Calculated properties

With TPSS, we obtain for tetragonal ZrIn2Ga (space group #139) (at 1 GPa) a theoretical energy band gap of 0.00 eV.

Calculations on orthorhombic Sr2TaNO3 (space group #63) (-3.6% biaxial strain in the (010) plane) with r2SCAN+rVV10 yield a theoretical energy band gap of 1.14 eV.

With HSE06, we obtain for orthorhombic In4AlPN4 (space group #44) a theoretical energy band gap of 0.15 eV.

With HSE06, we obtain for CaNiSiGe2 (space group I4mm) (on the lattice of CaPtSiGe2) a theoretical energy band gap of 0.00 eV.

With HSE06, we obtain for trigonal HgGeS (space group #156) (+1.2% biaxial strain in the (0001) plane) a theoretical energy band gap of 0.90 eV.

Calculations on rhombohedral Sr2Y (space group #166) with HISS yield a theoretical energy band gap of 0.00 eV.

Calculations on orthorhombic SnO2 (space group #61) with HSE06 yield a theoretical energy band gap of 3.10 eV. Experiment gives SnO2 (rutile, P42/mnm) a band gap of 3.7 eV.

Calculations on monoclinic Rb2InScS4 (space group #10) (on the lattice of Rb2YScS4) with optB88-vdW yield a theoretical energy band gap of 1.35 eV.